Simulation summary

Q: What does DFT-r2SCAN give for kalsilite AlKSiO$_4$ (space group P31c, No. 159)?
A: The heat of formation is -3.1 eV/atom.
As measured, K2Al2Si2O8 (phase not stated) has a formation enthalpy of -4217.1 kJ/mol (298 K).